First-principles data

1. Cu (Fm3̄m), Si-P complex formed by replacing two Cu atoms with one Si and one P, 108-site supercell: r2SCAN Si-P distance (in the most stable configuration found) 3.70 Å
2. decomposition of surface-bound CH₂C(CH₂)OH to surface-bound CH₂C(CH)OH and hydrogen adatom on Ni(111): optB88-vdW//rev-vdW-DF2 (remark: not checked against measurements) reaction energy (each species adsorbed separately) -0.06 eV
3. the gas-phase oxidative addition Ir(MeCp) + SiH4 → IrH(MeCp)(SiH3): collision theory for hard spheres 5 Å across (remark: not checked against measurements; no saddle was found, and the real rate may be far lower; needs a change of spin, so may be far slower; may be far slower at low pressure) log10 of an upper bound on the rate constant in cm³ molecule⁻¹ s⁻¹ (100 °C, singlet path, high-pressure limit) -9.4, log10 of an upper bound on the rate constant in cm³ molecule⁻¹ s⁻¹ (200 °C, singlet path, high-pressure limit) -9.3, log10 of an upper bound on the rate constant in cm³ molecule⁻¹ s⁻¹ (300 °C, singlet path, high-pressure limit) -9.3, log10 of an upper bound on the rate constant in cm³ molecule⁻¹ s⁻¹ (400 °C, singlet path, high-pressure limit) -9.3
4. CHC adsorbed on Rh(111) already carrying 4.0 N adatoms per square nanometre, 1.01 nm² cell: r2SCAN+rVV10//rev-vdW-DF2 (remark: the same calculation in rev-vdW-DF2 missed its lab check on clean surfaces; the slab's lower magnetic state isn't used) formation energy (against CH4(g) and H2(g)) 3.03 eV, change in adsorption energy from the clean surface (positive if weaker) 0.47 eV
5. AlN(10-10), with one F on each top Al and one H on each top N: PBEsol ΔSCF on r2SCAN+rVV10 geometries (remark: its lab check passed, but had no case like this) core-level N 1s binding energy (interior line, about 6 Å deep, from the vacuum level, calibrated to one measured line) 403.50 eV
6. Cu_4 on clean GaN(101̄0), unreacted with the surface: rev-vdW-DF2 (remark: the same calculation in r2SCAN+rVV10 missed its lab check; the flat form isn't level) energy of the heaped or upright form less the flat-lying form 0.40 eV
7. Zr (P63/mmc), Ni migration by the vacancy mechanism, on Zr's site, paired with a vacancy of Zr: r2SCAN (remark: not checked against measurements) migration barrier (within the (001) plane) 0.79 eV, upper bound on the migration barrier (in all three dimensions) 0.84 eV, top of the highest hop in which the guest moves (above the lowest guest-vacancy pair) 0.79 eV, solute-vacancy binding energy (positive if they attract) 0.21 eV
8. gas-phase dissociation GeEtCl2 → GeCl2 + C2H5: ωB97M-V//ωB97X-D3(BJ) (remark: not checked against measurements) bond dissociation energy at 0 K 1.11 eV
9. amorphous Al2O3 with 7.2 OH per nm², reaction [C3H7O]* + MoO2Cl2 → Cl* + [C3H7O]MoO2Cl at a full inhibitor layer of isopropanol (bound by iPrOH + OH* → C3H7O* + H2O; 3.6 per nm²), 1.11 nm² cell, gas at 10 Pa: transition-state theory on optB88-vdW//r2SCAN+rVV10 (remark: not checked against measurements; from a constrained structure, not a true saddle; one patch of a glass that a learned potential made; the constraint may raise the top; the slab has a lower form; the true top may be higher; with estimated vibrations) log10 of the rate constant of the reaction from the adsorbed state in s⁻¹ (400 °C) 8.2
10. the aqueous cleavage of the In-As bond of InCl2(H2O)-AsH2 (a cluster model of InAs) by HF, 3 further explicit waters, etchant at 1 mol/L, a path on which the metal first binds the new group: ωB97M-V/C-PCM//B3LYP-D4 (remark: this method missed its lab check; includes the metal's uptake of water; the metal may hold too few waters) Gibbs energy of the reactant complex relative to the separated reactants (25 °C) 16.8 kJ/mol, Gibbs energy of the first transition state relative to the separated reactants (In-F forms and H transfer, 25 °C) 28.5 kJ/mol, Gibbs energy of the first intermediate relative to the separated reactants (with the bond whole and a new group other than water on the metal, 25 °C) 17.4 kJ/mol, Gibbs energy of the second transition state relative to the separated reactants (H transfer, 25 °C) 85.7 kJ/mol, Gibbs energy of the second intermediate relative to the separated reactants (with the bond whole and a new group other than water on the metal, 25 °C) 15.7 kJ/mol, Gibbs energy of the product complex relative to the separated reactants (25 °C) 18.4 kJ/mol
11. formation of the SiF₂(NH₂)⁺/NH₂⁻ ion pair in electron collisions with free SiF₂(NH₂)₂ molecules: r2SCAN-D4//ωB97X-D3(BJ) (remark: not checked against measurements) thermochemical threshold energy at 0 K 11.87 eV
12. TaSi2 (P6222), Co on Ta's site: PBEsol + defect scattering theory (remark: not checked against measurements; it's magnetic in only some functionals) residual resistivity in the dilute limit (averaged over directions) 86.8 μΩ cm per at.%